| Formula | Symmetry | System | Functional | Remark | Result |
|---|---|---|---|---|---|
| bare monoclinic HfO2(-111) | - | N atom (bonded to 2 C and Hf; one of 2 alike) of intact adsorbed Hf(NMe2)4, coverage 0.76 per nm² | HSE06 ΔSCF on r2SCAN+rVV10 geometries | its lab check passed, but had no case like this | N 1s core-electron binding energy (CEBE) from the adsorbate-free substrate's vacuum level on a scale anchored to one measured line 402.36 eV |
| zinc-blende carborundum | - | Pt at the C position, +1 charge state with 1 unpaired e⁻, excluding scattering by free carriers | HSE06 (partly with r2SCAN force constants) + T-matrix and Boltzmann transport | the same calculation in r2SCAN missed its lab check on dopants that give free carriers; the defect's scattering is probably a little low; leaves out scattering by the defect's spin or reorientation; from a small supercell, whose images affect the defect strongly | threshold defect concentration (10% decrease in lattice thermal conductivity κ_lat, 300 K) 2.1e+18 per cm³; threshold defect concentration (50% decrease in lattice thermal conductivity κ_lat, 300 K) 3.1e+19 per cm³ |
| cluster of 2 tungsten atoms on a bare (101̄0)-oriented wurtzite ZnO substrate | - | - | r2SCAN+rVV10 | this method missed its lab check; reactions weren't searched for, so a lower one may exist | energy of a surface-bond-breaking form relative to the ground-state intact form -2.25 eV |
| BuOH adsorbed on α-cristobalite SiO2(101) with 4.9 single silanols per nm² | - | molecularly adsorbed at 0.61 per nm² | r2SCAN+rVV10 | - | surface preparation energy (distortion to the adsorption geometry) 0.28 eV; molecular deformation energy on adsorption 0.04 eV; adsorbate-surface interaction energy relative to the deformed fragments -1.30 eV; dispersion component of the adsorption energy from the nonlocal correlation functional -0.25 eV |
| amorphous InGaZnO4 (cooled at 270 K/ps) | - | Zn atom (bonded to 4 O; to 5 O without the defect; 2.27 Å from the defect) at an O vacancy holding two H (charge +2; as one H on metal and a hydroxyl; the missing O was bonded to 1 In, 1 Ga and 2 Zn; nearest metals Ga at 1.8 Å, Zn at 2.1 Å, In at 2.3 Å, Zn at 2.5 Å and Zn at 3.3 Å) | r2SCAN meta-GGA | not checked against measurements; a learned potential made the glass; without the cell's charged background, about 0.2 eV higher per unit of positive charge; with the core hole its sign may differ | ΔE_B(Zn 1s, initial state) with respect to the pristine-film Zn average -0.17 eV; Zn 1s binding energy shift in the initial-state approximation, relative to the same atom without the defect 0.05 eV |
| amorphous Si3N4 with 4.3 NH2 and 4.3 NH per nm² | - | tricarbonyl(2,3-dimethylbutadiene)ruthenium adsorbed on a full inhibitor layer of acetic acid (bound by AcOH + NH2* → C2H3O2* + NH3; 4.3 per nm²), less one molecule per cell,, 1.16 nm² cell | transition-state theory on r2SCAN+rVV10 | not checked against measurements; one patch of a glass that a learned potential made; the slab has a lower form; with estimated vibrations | activation energy for molecular desorption from the Arrhenius equation at 250 °C 0.67 eV; log10 of the desorption prefactor of the molecularly adsorbed species in s⁻¹ at 250 °C 18.4; log10 k_des (k_des in s⁻¹) for desorption of the intact molecule at 150 °C 10.5; log10 k_des (k_des in s⁻¹) for desorption of the intact molecule at 250 °C 12.0; log10 k_des (k_des in s⁻¹) for desorption of the intact molecule at 350 °C 13.0 |
| TiAl3 | I4/mmm | Pt migration by the vacancy mechanism, on Al's site, paired with a vacancy of Al, rich limits set by the pure elements or spontaneous vacancies, ignoring other compounds | RPBE on r2SCAN geometries | the same calculation in r2SCAN missed its lab check; an upper bound; diffusion in real samples may be far faster | E_a for diffusion, equilibrium c_v, Ti-rich 2.81 eV; E_a for diffusion, equilibrium c_v, Al-rich 3.33 eV |
| HBr on clean W(110) | - | molecularly adsorbed at 0.88 per nm² | vdW-DF2 | at best metastable, as a reacted form is lower in r2SCAN+rVV10 | closest bonding distance of adsorbate Br to surface W 3.12 Å |